- Rb₂KBiF₆ (Fm3̄m, #225), holes: HSE06 + SOC Seebeck coefficient at 600 K and a carrier concentration of 1e+18 cm⁻³ 772 μV K⁻¹, Seebeck coefficient at 600 K and a carrier concentration of 1e+19 cm⁻³ 573 μV K⁻¹, Seebeck coefficient at 600 K and a carrier concentration of 1e+20 cm⁻³ 375 μV K⁻¹, Seebeck coefficient at 600 K and a carrier concentration of 1e+21 cm⁻³ 174 μV K⁻¹
- NiSiTe (Pca2₁, #29), electrons: HSE06 + SOC Seebeck coefficient at 600 K and a carrier concentration of 1e+18 cm⁻³ 61 μV K⁻¹, Seebeck coefficient at 600 K and a carrier concentration of 1e+19 cm⁻³ 61 μV K⁻¹, Seebeck coefficient at 600 K and a carrier concentration of 1e+20 cm⁻³ 53 μV K⁻¹, Seebeck coefficient at 600 K and a carrier concentration of 1e+21 cm⁻³ -36 μV K⁻¹
- BaAuSe₃ (P2₁/m, #11), electrons: HSE06 + SOC Seebeck coefficient at 600 K and a carrier concentration of 1e+18 cm⁻³ -1 μV K⁻¹, Seebeck coefficient at 600 K and a carrier concentration of 1e+19 cm⁻³ -1 μV K⁻¹, Seebeck coefficient at 600 K and a carrier concentration of 1e+20 cm⁻³ 0 μV K⁻¹, Seebeck coefficient at 600 K and a carrier concentration of 1e+21 cm⁻³ 3 μV K⁻¹
- Ca2Ga2Se2S3 (P-3m1), holes: r²SCAN + SOC Seebeck coefficient at 600 K and a carrier concentration of 1e+18 cm⁻³ 633 μV K⁻¹, Seebeck coefficient at 600 K and a carrier concentration of 1e+19 cm⁻³ 435 μV K⁻¹, Seebeck coefficient at 600 K and a carrier concentration of 1e+20 cm⁻³ 244 μV K⁻¹, Seebeck coefficient at 600 K and a carrier concentration of 1e+21 cm⁻³ 71 μV K⁻¹
- Zr₂SbP (P6₃/mmc, #194), holes: HSE06 + SOC Seebeck coefficient at 600 K and a carrier concentration of 1e+18 cm⁻³ -26 μV K⁻¹, Seebeck coefficient at 600 K and a carrier concentration of 1e+19 cm⁻³ -26 μV K⁻¹, Seebeck coefficient at 600 K and a carrier concentration of 1e+20 cm⁻³ -24 μV K⁻¹, Seebeck coefficient at 600 K and a carrier concentration of 1e+21 cm⁻³ 14 μV K⁻¹
- tetragonal Rb₂KInF₆, electrons: r²SCAN + SOC Seebeck coefficient at 600 K and a carrier concentration of 1e+18 cm⁻³ -511 μV K⁻¹, Seebeck coefficient at 600 K and a carrier concentration of 1e+19 cm⁻³ -315 μV K⁻¹, Seebeck coefficient at 600 K and a carrier concentration of 1e+20 cm⁻³ -137 μV K⁻¹
- WTe₂ (tungsten telluride) (Pmn2₁, #31), electrons: r²SCAN + SOC (remark: The undoped crystal's own electrons and holes change the coefficient by 10 μV/K or more up to 10²⁰ per cm³ at 300 K, up to 10²⁰ at 600 K and up to 10²¹ at 900 K, and the second set's often at heavier doping and lower temperature too. Those values hang on the overlap, and on giving electrons and holes the same relaxation time. r2SCAN can close a real gap. HSE06 gives these bands no gap) Seebeck coefficient at 600 K and a carrier concentration of 1e+18 cm⁻³ -33 μV K⁻¹, Seebeck coefficient at 600 K and a carrier concentration of 1e+19 cm⁻³ -36 μV K⁻¹, Seebeck coefficient at 600 K and a carrier concentration of 1e+20 cm⁻³ -56 μV K⁻¹, Seebeck coefficient at 600 K and a carrier concentration of 1e+21 cm⁻³ -55 μV K⁻¹
- AgZnInSe3 (Cm), electrons: HSE06 + SOC Seebeck coefficient at 600 K and a carrier concentration of 1e+18 cm⁻³ -307 μV K⁻¹, Seebeck coefficient at 600 K and a carrier concentration of 1e+19 cm⁻³ -135 μV K⁻¹, Seebeck coefficient at 600 K and a carrier concentration of 1e+20 cm⁻³ -43 μV K⁻¹
- BaBPO₅ (barium borophosphate) (P3₁21, #152), electrons: r²SCAN + SOC Seebeck coefficient at 600 K and a carrier concentration of 1e+18 cm⁻³ -493 μV K⁻¹, Seebeck coefficient at 600 K and a carrier concentration of 1e+19 cm⁻³ -297 μV K⁻¹, Seebeck coefficient at 600 K and a carrier concentration of 1e+20 cm⁻³ -123 μV K⁻¹
- SrSF (Cmce), electrons: r²SCAN + SOC Seebeck coefficient at 600 K and a carrier concentration of 1e+18 cm⁻³ -786 μV K⁻¹, Seebeck coefficient at 600 K and a carrier concentration of 1e+19 cm⁻³ -588 μV K⁻¹, Seebeck coefficient at 600 K and a carrier concentration of 1e+20 cm⁻³ -389 μV K⁻¹, Seebeck coefficient at 600 K and a carrier concentration of 1e+21 cm⁻³ -185 μV K⁻¹
- SrCdBi₂ (I4/mmm, #139), electrons: r²SCAN + SOC (remark: The undoped crystal's own electrons and holes change the coefficient by 10 μV/K or more up to 10²⁰ per cm³ at 300 K, up to 10²⁰ at 600 K and up to 10²¹ at 900 K, and the second set's often at heavier doping and lower temperature too. Those values hang on the overlap, and on giving electrons and holes the same relaxation time. r2SCAN can close a real gap. HSE06 gives these bands no gap) Seebeck coefficient at 600 K and a carrier concentration of 1e+18 cm⁻³ -85 μV K⁻¹, Seebeck coefficient at 600 K and a carrier concentration of 1e+19 cm⁻³ -85 μV K⁻¹, Seebeck coefficient at 600 K and a carrier concentration of 1e+20 cm⁻³ -85 μV K⁻¹, Seebeck coefficient at 600 K and a carrier concentration of 1e+21 cm⁻³ -36 μV K⁻¹
- MgZn₇O₈ (P3m1, #156), holes: HSE06 + SOC Seebeck coefficient at 600 K and a carrier concentration of 1e+18 cm⁻³ 748 μV K⁻¹, Seebeck coefficient at 600 K and a carrier concentration of 1e+19 cm⁻³ 550 μV K⁻¹, Seebeck coefficient at 600 K and a carrier concentration of 1e+20 cm⁻³ 354 μV K⁻¹, Seebeck coefficient at 600 K and a carrier concentration of 1e+21 cm⁻³ 174 μV K⁻¹
- Ca₂BiVO₆ (Cmc2₁, #36), holes: HSE06 + SOC Seebeck coefficient at 600 K and a carrier concentration of 1e+18 cm⁻³ 751 μV K⁻¹, Seebeck coefficient at 600 K and a carrier concentration of 1e+19 cm⁻³ 552 μV K⁻¹, Seebeck coefficient at 600 K and a carrier concentration of 1e+20 cm⁻³ 353 μV K⁻¹, Seebeck coefficient at 600 K and a carrier concentration of 1e+21 cm⁻³ 151 μV K⁻¹
- Ag2InGaS4 (I-4), electrons: HSE06 + SOC Seebeck coefficient at 600 K and a carrier concentration of 1e+18 cm⁻³ -367 μV K⁻¹, Seebeck coefficient at 600 K and a carrier concentration of 1e+19 cm⁻³ -182 μV K⁻¹, Seebeck coefficient at 600 K and a carrier concentration of 1e+20 cm⁻³ -58 μV K⁻¹
- Rb₂PbCr₂O₈ (R3̄m, #166), holes: HSE06 + SOC (remark: The holes are so heavy that they may hop rather than move in bands, which the calculation assumes) Seebeck coefficient at 600 K and a carrier concentration of 1e+18 cm⁻³ 811 μV K⁻¹, Seebeck coefficient at 600 K and a carrier concentration of 1e+19 cm⁻³ 613 μV K⁻¹, Seebeck coefficient at 600 K and a carrier concentration of 1e+20 cm⁻³ 414 μV K⁻¹, Seebeck coefficient at 600 K and a carrier concentration of 1e+21 cm⁻³ 212 μV K⁻¹
- hexagonal InGaO₃, electrons: HSE06 + SOC Seebeck coefficient at 600 K and a carrier concentration of 1e+18 cm⁻³ -401 μV K⁻¹, Seebeck coefficient at 600 K and a carrier concentration of 1e+19 cm⁻³ -210 μV K⁻¹, Seebeck coefficient at 600 K and a carrier concentration of 1e+20 cm⁻³ -71 μV K⁻¹
- CsCl-type rubidium bromide (Pm3̄m, #221), electrons: r²SCAN + SOC Seebeck coefficient at 600 K and a carrier concentration of 1e+18 cm⁻³ -440 μV K⁻¹, Seebeck coefficient at 600 K and a carrier concentration of 1e+19 cm⁻³ -246 μV K⁻¹, Seebeck coefficient at 600 K and a carrier concentration of 1e+20 cm⁻³ -89 μV K⁻¹
- NaLiS (P4/nmm), holes: r²SCAN + SOC Seebeck coefficient at 600 K and a carrier concentration of 1e+18 cm⁻³ 762 μV K⁻¹, Seebeck coefficient at 600 K and a carrier concentration of 1e+19 cm⁻³ 564 μV K⁻¹, Seebeck coefficient at 600 K and a carrier concentration of 1e+20 cm⁻³ 367 μV K⁻¹, Seebeck coefficient at 600 K and a carrier concentration of 1e+21 cm⁻³ 178 μV K⁻¹
- half-Heusler LiInSn, electrons: r²SCAN + SOC (remark: The undoped crystal's own electrons and holes change the coefficient by 10 μV/K or more up to 10²⁰ per cm³ at 300 K, up to 10²⁰ at 600 K and up to 10²⁰ at 900 K, and the second set's often at heavier doping and lower temperature too. Those values hang on the overlap, and on giving electrons and holes the same relaxation time. r2SCAN can close a real gap. HSE06 gives these bands no gap) Seebeck coefficient at 600 K and a carrier concentration of 1e+18 cm⁻³ -31 μV K⁻¹, Seebeck coefficient at 600 K and a carrier concentration of 1e+19 cm⁻³ -33 μV K⁻¹, Seebeck coefficient at 600 K and a carrier concentration of 1e+20 cm⁻³ -50 μV K⁻¹, Seebeck coefficient at 600 K and a carrier concentration of 1e+21 cm⁻³ -63 μV K⁻¹
- BaAl(BO₃)F₂ (BABF) (P6₃/m, #176), electrons: HSE06 + SOC Seebeck coefficient at 600 K and a carrier concentration of 1e+18 cm⁻³ -480 μV K⁻¹, Seebeck coefficient at 600 K and a carrier concentration of 1e+19 cm⁻³ -285 μV K⁻¹, Seebeck coefficient at 600 K and a carrier concentration of 1e+20 cm⁻³ -116 μV K⁻¹
- CaCd₂Sb₂ (P3̄m1, #164), electrons: HSE06 + SOC Seebeck coefficient at 600 K and a carrier concentration of 1e+18 cm⁻³ -545 μV K⁻¹, Seebeck coefficient at 600 K and a carrier concentration of 1e+19 cm⁻³ -359 μV K⁻¹, Seebeck coefficient at 600 K and a carrier concentration of 1e+20 cm⁻³ -183 μV K⁻¹, Seebeck coefficient at 600 K and a carrier concentration of 1e+21 cm⁻³ -56 μV K⁻¹
- W₂MoSe₄S₂ (P3m1, #156), electrons: HSE06 + SOC Seebeck coefficient at 600 K and a carrier concentration of 1e+18 cm⁻³ -512 μV K⁻¹, Seebeck coefficient at 600 K and a carrier concentration of 1e+19 cm⁻³ -314 μV K⁻¹, Seebeck coefficient at 600 K and a carrier concentration of 1e+20 cm⁻³ -124 μV K⁻¹
- Mg₃ZnS₄ (P4̄3m, #215), holes: HSE06 + SOC Seebeck coefficient at 600 K and a carrier concentration of 1e+18 cm⁻³ 760 μV K⁻¹, Seebeck coefficient at 600 K and a carrier concentration of 1e+19 cm⁻³ 562 μV K⁻¹, Seebeck coefficient at 600 K and a carrier concentration of 1e+20 cm⁻³ 366 μV K⁻¹, Seebeck coefficient at 600 K and a carrier concentration of 1e+21 cm⁻³ 182 μV K⁻¹
- Na₃AuO₂ (P4₂/mnm, #136), electrons: HSE06 + SOC Seebeck coefficient at 600 K and a carrier concentration of 1e+18 cm⁻³ -646 μV K⁻¹, Seebeck coefficient at 600 K and a carrier concentration of 1e+19 cm⁻³ -448 μV K⁻¹, Seebeck coefficient at 600 K and a carrier concentration of 1e+20 cm⁻³ -260 μV K⁻¹, Seebeck coefficient at 600 K and a carrier concentration of 1e+21 cm⁻³ -120 μV K⁻¹